Calculated properties

We ran GGA-PBEsol on the As2B6N3P(10-10) surface [P31m] (13.4 Å film) (remark: doubtful: it includes the strain energy of another functional's geometry) and found that its surface formation energy is -0.85 J/m^2.
We ran GGA-PBEsol on the (001) surface of SnBi [Cmce] (9.7 Å film) and found that its surface formation energy is 0.47 J/m^2.
We ran GGA-PBEsol on the Mo2NbTaW2(010) surface [Amm2] (6.8 Å film) and found that its surface formation energy is 3.18 J/m^2.
We ran DFT-LDA on the GeHfNiSi(010) surface [P21/m] (7.3 Å film) (remark: doubtful: it includes the strain energy of another functional's geometry) and found that its surface formation energy is 2.05 J/m^2.
We ran optB88-vdW on the Mo4Re(100) surface [C2/m] (12.7 Å film) (remark: doubtful: it includes the strain energy of another functional's geometry) and found that its surface formation energy is 3.21 J/m^2.
When the NaTl(110) surface [Pm-3m] (16.3 Å film) is calculated with PBE+D3(BJ) (remark: doubtful: it includes the strain energy of another functional's geometry), the surface formation energy is 0.47 J/m^2.
We ran GGA-PBE on the rock-salt ClK(110) surface [Fm-3m] (11.3 Å film) and found that its surface formation energy is 0.26 J/m^2. Measurements on ClK (Fm-3m) find a surface energy of 0.11 J/m² (298 K).
When the Ni4Pt3(100) surface [C2/m] (10.7 Å film) is calculated with PET-OMat-S (machine-learned potential), the surface formation energy is 2.45 J/m^2.